Computed values

With r²SCAN+rVV10, we obtain for the band of the bend of CH bonded to two C, Ir and Pt (mixed with the C-C stretch of CH bonded to two C and Pt; wag of CH2 bonded to C and Ir; the 4th highest in wavenumber of 5 such; one mode per cell) at the reacting site after the step Pt(MeCp)Me3 → C9H15Pt* + H* (Pt(MeCp)Me3 dissociates at a C-H bond of the ring's methyl) on clean (111) surface of iridium (1.0 nm² cell) (remark: the product may have lower forms) a share of the named motion in the band of 38 %.
Calculations on Ti(CH3CH(CH2)O)(CH3CH(CH3)O)3 adsorbed on Si/Ti-terminated Ti5Si3(0001) with r²SCAN+rVV10//rev-vdW-DF2 (remark: the same calculation in rev-vdW-DF2 missed its lab check; run without spin, with rev-vdW-DF2's change with spin added; the program warned about an electronic state) yield a formation energy (against Ti(s), CH4(g), H2O(g) and H2(g)) of 1.14 eV.
With LAK on r²SCAN geometries, we obtain for an O atom (bonded to 4 Ga at 1.89 to 2.17 Å) in indium gallium oxide (amorphous, 1 In per 1 Ga) (defect-free, quenched sample 5) (remark: such values missed their lab check; a learned potential made the glass) a quadrupole coupling C_Q of ¹⁷O of 2.87 MHz.
With DFT-r2SCAN, we obtain for Ag on Ca's site in CaF2 (Fm-3m) (remark: this charge state isn't settled) a distance from the Ag atom to its nearest neighbour, F (charge +1) of 2.15 Å, a displacement of the Ag atom from the lattice site (charge +1) of 0.00 Å, a distance from the Ag atom to its nearest neighbour, F (charge 0) of 2.19 Å, a displacement of the Ag atom from the lattice site (charge 0) of 0.00 Å, a distance from the Ag atom to its nearest neighbour, F (charge -3) of 2.76 Å and a displacement of the Ag atom from the lattice site (charge -3) of 0.99 Å.